Compound, Space group, System, Method, Result
SrSn3Te4, R-3m, nonmagnetic calculation, r2SCAN+rVV10, theoretical band gap 0.40 eV
K3GaO3, C2/m, -, Slack's formula on r2SCAN's elastic constants, lattice thermal conductivity at 300 K by Slack's formula 1.18 W/(m K)